First-principles data

| Formula | System | Functional | Bader charge of the reacting Zr atom at the transition state [e] | Bader charge of the reacting F atom at the transition state [e] | Bader charge of the reacting B atom at the transition state [e] | Bader charge of the reacting C atom at the transition state [e] |
|---|---|---|---|---|---|---|
| ZrF<sub>4</sub> (β polymorph), (100) surface | ligand transfer F* + B(CH3)3 → CH3* + BF(CH3)2, which hands CH3 to a top Zr atom (originally bonded to 6 F), in-plane supercell area: 1.54 nm2 | r2SCAN+rVV10 | 2.77 | -0.83 | 2.11 | -0.51 |